Calculated properties

At the r2SCAN level, the Rb₂LiCrI₆ (101̄0) surface (P3̄m1) (13.6 Å film) shows a surface energy γ of 0.08 J m⁻².

According to r2SCAN, the K₂CuO₂ (110) surface (I4/mmm) (10.9 Å film) has a maximum site-projected spin moment of 0.437 μ_B.

According to HSE06, the WPt₃ (101̄0) surface (P6₃/mmc) (9.5 Å film) (remark: doubtful: it includes the strain energy of another functional's geometry) has a surface energy γ of 1.94 J m⁻².

According to LDA, oxygen-site nitrogen (N_O) (site 2 of 2) in Cs₄O₅At (I4) (1 in 15) (remark: doubtful: it includes the strain energy of another functional's geometry) has an energy of substitution of 4.50 eV.